LAK run on NaNbTe₂ (space group P6̄m2) finished: calculated Eg^dir = 0.903 eV